Simulation summary

Within ωB97M-V/SMD//B3LYP-D4 with 12 explicit outer waters and a learned potential's vibrations, the aqueous conversion of [Bi(CH3N5)(OH)(H2O)4]²⁺ (pentagonal pyramidal, singlet, ligand bound by 1 ring N, protonated at ring N) to [Bi(CH3N5)(OH)(H2O)5]²⁺ (pentagonal bipyramidal, singlet, ligand bound by 1 ring N, protonated at ring N) (balanced by liquid water; ligand, in any protonation state: 5-aminotetrazolate) (remark: not checked against measurements; unsure by about 10 kJ/mol) is found to have a ΔG°(25 °C) of 24.0 kJ mol⁻¹.
Within rev-vdW-DF2, the reaction Al(Me-amd)(CH3)* → Al(Me-amd)* + CH3* on Ni(111) (Me-amd: N,N'-dimethylacetamidinate) (remark: this method missed its lab check) is found to have a barrier height from the adsorbed reactant to the transition state of 0.40 eV.
one copper atom on a free-standing, defect-free graphene sheet (where the atom settles on the sheet) was studied in r2SCAN+rVV10, where its Bader charge of Cu equals 0.10 e, its Hirshfeld magnetic moment of Cu equals 0.79 Bohr magnetons, its net spin magnetization equals 1 Bohr magnetons and its d_min(Cu–C) equals 2.16 angstrom.
Within LDA on rescaled PBEsol geometries, the (6 5 -1) facet of W in #229 (off-cut from (110), not reconstructed) (remark: not checked against measurements) is found to have a work function φ of 4.92 eV.
Within r2SCAN + Boltzmann transport with a constant mean free path, NbRuP in #62 (r2SCAN-relaxed structure, b < a < c) (remark: this method missed its lab check; the bands' parts of the mean Hall coefficient nearly cancel, so unequal scattering could change even its sign; so anisotropic that a polycrystal's value can lie far from the mean) is found to have a low-field ordinary Hall constant at 295 K for a field applied along the a direction (positive if hole-like) of 10.4 ×10⁻¹⁰ m³/C, a weak-field ordinary Hall coefficient at 295 K with the magnetic field along the b axis of -5.92 ×10⁻¹⁰ m³/C, a R_H (ordinary, B → 0, B ∥ c, T = 295 K, negative if electron-like) of -7.45 ×10⁻¹⁰ m³/C and an ordinary Hall effect (OHE) coefficient averaged over orientations at 295 K (weak field, negative for electrons) of -0.978 ×10⁻¹⁰ m³/C.
the Σ37 (610)[001] symmetric tilt grain boundary in fcc Rh was studied in r2SCAN meta-GGA, where its r_void,max (void center to nearest nucleus) equals 2.33 angstrom.
An O atom (bonded to 1 In, 1 Ga and 2 Zn; 3.63 Å from the defect) at an O vacancy (charge +2; the missing O was bonded to 1 In, 2 Ga and 1 Zn; nearest metals In at 2.2 Å, Ga at 2.2 Å, Ga at 2.4 Å, Zn at 3.1 Å and Ga at 3.2 Å) in a-InGaZnO (In:Ga:Zn = 4:2:3) was studied in HSE06 on r2SCAN geometries (remark: such values missed their lab check; a learned potential made the glass; the structure isn't a minimum in HSE06), where its ¹⁷O quadrupole coupling C_Q (eQV_zz/h) equals 2.04 MHz.
Within detailed balance with unit sticking on RPBE//rev-vdW-DF2, IrAl(110) slab, Al/Ir-terminated, with adsorbed atomic F (remark: the same calculation in rev-vdW-DF2 missed its lab check on binding energies) is found to have a desorption rate constant at 200 °C, log10(k/s⁻¹) of -29.1, a desorption rate constant at 300 °C, log10(k/s⁻¹) of -21.6 and a desorption rate constant at 400 °C, log10(k/s⁻¹) of -16.3.
A B–vacancy defect pair (B_Si–V_N) in sinoite (Si2N2O) (charge 0, C1 symmetry, local vibrational mode: the highest of 2, mainly a stretch of O-B) was studied in HSE06 at r2SCAN's lattice (remark: its lab check passed, but had no case like this; may lie within the host's longitudinal optical band), where its mode frequency (harmonic) equals 1265 cm⁻¹.
An As atom occupying a Zr lattice site (As_Zr) in tetragonal ZrO2 was studied in DD-RSH-CAM (remark: this method missed its lab check), where its transition level ε(1−/1+) measured from the VBM equals 4.06 eV and its transition level ε(1−/1+) measured down from the CBM equals 2.61 eV.
gaseous NiF(dmamp) (name: (1-dimethylamino-2-methyl-2-propoxo)fluoronickel) was studied in ωB97M-V//ωB97X-D3(BJ) (remark: not checked against measurements), where its adiabatic ionisation energy equals 8.38 eV, its electron affinity (adiabatic) equals 0.83 eV and its vertical detachment energy of the anion equals 1.16 eV.
Within r2SCAN + transition-state theory, O-site vacancy in an amorphous InGaZnO4 model cooled at 270 K/ps (site average) (remark: a learned potential made the glass; not checked against measurements) is found to have a log10 vacancy hopping rate [s⁻¹], lowest-E_a jump, charge +2, 100 °C of 3.5, a log10 vacancy hopping rate [s⁻¹], lowest-E_a jump, charge +2, 250 °C of 6.2 and a log10 vacancy hopping rate [s⁻¹], lowest-E_a jump, charge +2, 400 °C of 7.6.
Within transition-state theory on rev-vdW-DF2//r2SCAN+rVV10, tricarbonyl(1,3-cyclohexadiene)ruthenium adsorbed on Cu2O(100) slab with 5.6 bridge-bonded OH per nm² (native Cu oxide model) (slab cell with a surface area of 1.43 nm²) (remark: not checked against measurements) is found to have an Arrhenius activation energy of molecular desorption at 250 °C of 0.48 eV, a log10 of the first-order rate constant for molecular desorption in s⁻¹ at 150 °C of 11.9 and a log10 of the first-order rate constant for molecular desorption in s⁻¹ at 250 °C of 13.0.
Within ωB97X-D3(BJ), gaseous Ru(OSi(NH2)3)(EtCp) is found to have an electric dipole moment of 2.64 D.
Within harmonic transition-state theory on r2SCAN+rVV10//rev-vdW-DF2, AlHCl2* → AlCl2* + H* on Cu(111) (remark: the same calculation in rev-vdW-DF2 missed its lab check on barriers) is found to have a log10 of the reverse rate constant in s⁻¹ at 300 °C, per site at unit coverages of 11.6 and a log10 of the reactive sticking probability at 300 °C of 0.0.
a zero-bias MIM junction of FE ZrO2(001) (Pca2_1) with Ti(0001) on both sides (hcp titanium constrained to the film's in-plane cell, film 8 cationic layers thick, one domain, sharp interfaces, polarization defined against the cubic fluorite parent) was studied in LDA on r2SCAN+rVV10 geometries (remark: the same calculation in r2SCAN+rVV10 missed its lab check; includes any change in the interface's bonding), where its Φ_n(P away from electrode) − Φ_n(P toward electrode) equals 0.05 eV.
Within ωB97M-V//ωB97X-D3(BJ), dissociative ionization of gaseous SiF4 into SiF3 + F⁺ + 2 e⁻ by electron impact (remark: not checked against measurements) is found to have a 0 K thermochemical threshold energy of 24.45 eV.
polar orthorhombic (Pca2_1) HfO2, Si on 3.12% of cation sites, uncompensated O vacancies on 1.56% of O sites (zero pressure, one Hf31SiO63 SQS) was studied in DFT-LDA (remark: not checked against measurements), where its lattice constant a equals 5.181 angstrom, its b-axis length equals 4.961 angstrom and its lattice constant c equals 4.969 angstrom.
the aqueous cleavage of the Si-N bond of Si(NH2)2(OH)-NHSiH3 (a cluster model of silicon nitride) by H3PO4 with H3O⁺ (3 further explicit waters, etchant at 1 mol/L, its parts already together, associative path) was studied in ωB97M-V/SMD//B3LYP-D4 (remark: this method missed its lab check), where its ΔG(separated reactants → adduct IM3) at 25 °C equals -76.5 kJ mol⁻¹ and its ΔG of the product complex vs. separated reactants (25 °C) equals -139.5 kJ mol⁻¹.
Within transition-state theory on r2SCAN+rVV10, one N2 molecule in P-doped silica glass (PSG, atomic P/Si = 1/8, Si32P4O74 supercell) (in the ring of 6 Si, 1 P and 7 O forming one cell's limiting constriction, whose centre lies 1.99 Å from the nearest atom of the undistorted network, shortest contact 2.55 Å for N···O) (remark: not checked against measurements; the glass is a bond-switching model; uncertain by an order of magnitude or more; a real film may be far more permeable) is found to have a common logarithm of that cell's permeation coefficient in mol/(m s Pa) for a dilute gas at 25 °C of -35.4, a common logarithm of that cell's permeation coefficient in mol/(m s Pa) for a dilute gas at 200 °C of -27.8, a common logarithm of that cell's permeation coefficient in mol/(m s Pa) for a dilute gas at 400 °C of -23.9 and a common logarithm of that cell's permeation coefficient in mol/(m s Pa) for a dilute gas at 900 °C of -19.8.
Within r2SCAN meta-GGA, an O atom (neighbours Ga at 1.86 Å (which has 4 O), Zn at 2.01 Å (4 O), In at 2.11 Å (6 O)) in a-InGaZnO (In:Ga:Zn = 2:2:1) (quenched structure 2, no defects) (remark: not checked against measurements; a learned potential made the glass) is found to have an O 1s binding energy shift without final-state effects, relative to the O average in the defect-free film of -0.24 eV.
TaF4 on Si-terminated TaSi2(10-12) was studied in detailed balance with unit sticking on r2SCAN+rVV10//rev-vdW-DF2 (remark: the same calculation in rev-vdW-DF2 missed its lab check on binding energies), where its desorption rate constant at 200 °C, log10(k/s⁻¹) equals -8.5, its desorption rate constant at 300 °C, log10(k/s⁻¹) equals -4.1 and its desorption rate constant at 400 °C, log10(k/s⁻¹) equals -0.9.
the isolated neutral Cs–Au diatomic system (lowest-energy electronic state found) was studied in scalar-relativistic r2SCAN, where its energy of the HOMO with the atoms 0.4 Å apart equals -4.14 eV, its energy of the HOMO with the atoms 0.45 Å apart equals -4.34 eV, its energy of the HOMO with the atoms 0.5 Å apart equals -3.81 eV, its energy of the HOMO with the atoms 0.6 Å apart equals -4.59 eV, its energy of the HOMO with the atoms 0.7 Å apart equals -1.76 eV and its energy of the HOMO with the atoms 0.8 Å apart equals -2.61 eV.
the isolated neutral B–I diatomic system (lowest-energy electronic solution found, classical scattering integral over the repulsive part of the pair potential, energy as E_CM) was studied in scalar-relativistic ωB97M-V (remark: not checked against measurements), where its transport cross section at 100 eV equals 2.96 Å², its transport cross section at 300 eV equals 1.60 Å², its transport cross section at 1000 eV equals 0.725 Å² and its transport cross section at 3000 eV equals 0.303 Å².